Calculated properties

According to vdW-DF2, MoOCl4 adsorbed on bare W(110) (coverage 0.88 per nm², reacted: split into MoCl2 (on W), O (on W) and 2 × Cl (on W), 1 Mo-O and 2 Mo-Cl bonds opened) (remark: the same calculation in r2SCAN+rVV10 missed its lab check) has an energy change on reactive adsorption of the gas-phase molecule (negative if exothermic) of -6.13 eV.
At the HSE06-D3//r²SCAN+rVV10 level, Hf(OEt)4 adsorbed on Si0.5Ge0.5(100)-(2×1), with one H on each dimer atom (coverage 0.41 per nm², reacted: its Hf on 1 Ge, 1 of its O on 1 Si, inserted into a surface bond, and in the surface 1 Ge-Si bond opened) (remark: not checked against measurements; one random arrangement of the alloy; counts from the monomer, though the vapour can be largely dimers; other products may be lower) shows an energy change on reactive adsorption of the gas-phase molecule (negative if exothermic) of -0.90 eV.
At the HSE06-D3//r²SCAN+rVV10 level, AlMe2Cl adsorbed on GaAs(110), with one OH on each top Ga and one H on each top As (coverage 0.74 per nm², reacted: AlC2H8OCl (with H2O from the surface, on Ga)) (remark: not checked against measurements; counts from the monomer, though the vapour can be largely dimers; the surface is metastable, as it has a lower form; other products may be lower) shows an energy change on reactive adsorption of the gas-phase molecule (negative if exothermic) of -2.24 eV.
At the HSE06-D3//r²SCAN+rVV10 level, H2O2 adsorbed on a freestanding MoS2 monolayer with one S vacancy per 16 top-layer S sites (coverage 0.72 per nm², reacted: split into O (on Mo) and OH2 (unbound), 1 O-O and 1 O-H bonds opened and 1 O-H bond formed) (remark: not checked against measurements; other products may be lower) shows an energy change on reactive adsorption of the gas-phase molecule (negative if exothermic) of -5.55 eV.
At the vdW-DF2 level, BCl3 on unpassivated, bare Ir(111) (coverage 0.98 per nm², reacted: split into BCl2 (on Ir) and Cl (on Ir), 1 B-Cl bond opened) (remark: the same calculation in r2SCAN+rVV10 missed its lab check; other products may be lower) shows an energy change on reactive adsorption of the gas-phase molecule (negative if exothermic) of -0.72 eV.
According to RPBE-D3//r²SCAN+rVV10, Ge(100)-(2×1) with one H on each dimer atom and adsorbed MoO2Cl2 (coverage 0.78 per nm², reacted: its Mo on 1 Ge, 1 of its O on 1 Ge, inserted into a surface bond, and in the surface 1 Ge-Ge bond opened) (remark: not checked against measurements; other products may be lower) has an energy change on reactive adsorption of the gas-phase molecule (negative if exothermic) of -0.36 eV.
According to ωB97M-V//r²SCAN+rVV10, AlMe3 adsorbed on Si(100)-(2×1), with one Br on each dimer atom (coverage 0.85 per nm², reacted: split into AlC2H6Br (with Br from the surface, unbound) and CH3 (on Si), 1 Al-C bond opened) (remark: not checked against measurements; counts from the monomer, though the vapour can be largely dimers; other products may be lower) has an energy change on reactive adsorption of the gas-phase molecule (negative if exothermic) of -1.52 eV.
At the rev-vdW-DF2 level, adsorbed SiCl(CH3)3 on the bare (110) facet of RuO2 (coverage 0.85 per nm², reacted: split into SiC3H9 (on O) and Cl (on Ru), 1 Si-Cl bond opened) (remark: the same calculation in r2SCAN+rVV10 missed its lab check; other products may be lower) shows an energy change on reactive adsorption of the gas-phase molecule (negative if exothermic) of -2.35 eV.
At the vdW-DF2 level, H2 on bare CoSi2(111) terminated by a Si-Co-Si trilayer (coverage 0.91 per nm², reacted: split into 2 × H (on Co and Si), 1 H-H bond opened) (remark: not checked against measurements; other products may be lower) shows an energy change on reactive adsorption of the gas-phase molecule (negative if exothermic) of -0.04 eV.
At the rev-vdW-DF2//r²SCAN+rVV10 level, TiCl4 adsorbed on bare monoclinic HfO2(001) (coverage 0.95 per nm², reacted: split into TiCl3 (on Hf and O) and Cl (on Hf), 1 Ti-Cl bond opened) (remark: not checked against measurements; the surface is metastable, as it has a lower form; other products may be lower) shows an energy change on reactive adsorption of the gas-phase molecule (negative if exothermic) of -3.44 eV.
At the r²SCAN+rVV10 level, clean monoclinic ZrO2(-111) substrate after H2O2 adsorption (coverage 0.75 per nm², reacted: split into O2H (on Zr) and H (on O), 1 O-H bond opened) (remark: other products may be lower) shows an energy change on reactive adsorption of the gas-phase molecule (negative if exothermic) of -2.20 eV.
According to r²SCAN+rVV10, Ru(EtCp)2 adsorbed on bare Ta(110) (coverage 0.81 per nm², reacted: split into RuC14H17 (on Ta) and H (on Ta), 3 Ru-C and 1 C-H bonds opened) (remark: this method missed its lab check; other products may be lower) has an energy change on reactive adsorption of the gas-phase molecule (negative if exothermic) of -4.62 eV.